{"compound": "ilmenite-type MgGeO3", "space_group": "R-3", "method": "a fit to the RPA's screening (on r²SCAN's bands)", "inverse range of the screening [Å⁻¹]": 1.49}
{"compound": "Tl2HgGeTe4", "space_group": "#121", "method": "a fit to the RPA's screening (on r²SCAN's bands)", "inverse range of the screening [Å⁻¹]": 1.17}
{"compound": "LiLuO2", "space_group": "R-3m", "method": "a fit to the RPA's screening (on r²SCAN's bands)", "inverse range of the screening [Å⁻¹]": 1.43}
{"compound": "Na2CdZrO4", "space_group": "#13", "method": "a fit to the RPA's screening (on r²SCAN's bands)", "inverse range of the screening [Å⁻¹]": 1.37}
{"compound": "LaF3", "space_group": "#176", "method": "a fit to the RPA's screening (on r²SCAN's bands)", "inverse range of the screening [Å⁻¹]": 1.41}
{"compound": "NaSbO3", "space_group": "#46", "method": "a fit to the RPA's screening (on r²SCAN's bands)", "inverse range of the screening [Å⁻¹]": 1.22}
{"compound": "NaGaTe2", "space_group": "#140", "method": "a fit to the RPA's screening (on r²SCAN's bands)", "inverse range of the screening [Å⁻¹]": 1.12}
{"compound": "Si2N3H", "space_group": "P63/m", "method": "a fit to the RPA's screening (on r²SCAN's bands)", "inverse range of the screening [Å⁻¹]": 1.31}
{"compound": "Y3O3TeCl", "space_group": "#160", "method": "a fit to the RPA's screening (on r²SCAN's bands)", "inverse range of the screening [Å⁻¹]": 1.33}
{"compound": "Mg3MoN4", "space_group": "#5", "method": "a fit to the RPA's screening (on r²SCAN's bands)", "inverse range of the screening [Å⁻¹]": 1.41}
{"compound": "AlPO4", "space_group": "#217", "method": "a fit to the RPA's screening (on r²SCAN's bands)", "inverse range of the screening [Å⁻¹]": 1.23}
{"compound": "KMgSb", "space_group": "#129", "method": "a fit to the RPA's screening (on r²SCAN's bands)", "inverse range of the screening [Å⁻¹]": 1.09}
{"compound": "CdGaTe2I", "space_group": "#8", "method": "a fit to the RPA's screening (on r²SCAN's bands)", "inverse range of the screening [Å⁻¹]": 1.14}
{"compound": "S", "space_group": "#5", "method": "a fit to the RPA's screening (on r²SCAN's bands)", "inverse range of the screening [Å⁻¹]": 1.19}
{"compound": "Si2O3NH", "space_group": "R3m", "method": "a fit to the RPA's screening (on r²SCAN's bands)", "inverse range of the screening [Å⁻¹]": 1.28}
{"compound": "Bi2O3", "space_group": "P42", "method": "a fit to the RPA's screening (on r²SCAN's bands)", "inverse range of the screening [Å⁻¹]": 1.17}